Computed values

## TiW₃N₄ (Pm3̄m)
PBEsol+DMFT at 600 K, paramagnetic results
DMFT mass enhancement: 1.02
coefficient of the T-linear electronic heat capacity per formula unit in DMFT: 12.0 mJ/(mol K²)
DMFT local moment μ_loc (instantaneous): 1.446 μ_B
DMFT persistent local moment: 0.04 μ_B
band gap of the paramagnetic state from DMFT: 0.0 eV

## NiIrO₄ (Cmmm)
PBEsol+DMFT at 600 K, paramagnetic results
DMFT mass enhancement: 2.23
coefficient of the T-linear electronic heat capacity per formula unit in DMFT: 33.3 mJ/(mol K²)
largest instantaneous local magnetic moment along one axis from DMFT: 1.54 μ_B
largest screened local moment along one axis from paramagnetic DMFT: 1.00 μ_B
band gap of the paramagnetic state from DMFT: 0.0 eV

## Sc₄TiN₅ (C2/m)
PBEsol+DMFT at 600 K, paramagnetic results
DMFT mass enhancement: 1.06
coefficient of the T-linear electronic heat capacity per formula unit in DMFT: 4.2 mJ/(mol K²)
DMFT local moment μ_loc (instantaneous): 1.332 μ_B
DMFT persistent local moment: 0.06 μ_B
band gap of the paramagnetic state from DMFT: 0.0 eV

## BaCrN2 (Cmce)
r2SCAN+DMFT at 600 K, paramagnetic results
DMFT mass enhancement: 1.26
coefficient of the T-linear electronic heat capacity per formula unit in DMFT: 1.8 mJ/(mol K²)
DMFT local moment μ_loc (instantaneous): 1.789 μ_B
DMFT persistent local moment: 0.21 μ_B
band gap of the paramagnetic state from DMFT: 0.0 eV

## Ca₂RhIrO₆ (C2/m)
r2SCAN+DMFT at 600 K, paramagnetic results
DMFT mass enhancement: 1.01
largest instantaneous local magnetic moment along one axis from DMFT: 1.09 μ_B
largest screened local moment along one axis from paramagnetic DMFT: 0.00 μ_B
band gap of the paramagnetic state from DMFT: 0.0 eV